Computed values

crystal & space group & functional & imaginary part of the interband dielectric function at 0.5 eV & imaginary part of the interband dielectric function at 0.75 eV & imaginary part of the interband dielectric function at 1 eV & imaginary part of the interband dielectric function at 1.25 eV & imaginary part of the interband dielectric function at 1.5 eV & imaginary part of the interband dielectric function at 2 eV \\
\hline
La2CuZn3Ge4 & P-4m2 & r2SCAN & 27 & 32 & 28 & 30 & 29 & 25 \\